- AgF₆U (P4₂/mcm, No. 132): r2SCAN+rVV10 atomic volume 15.5 Å3/atom
- GeNd₄Se₃ (I4/mmm, No. 139), (100) slab: RPBE DFT (RPBE) adsorption energy for N* 0.17 eV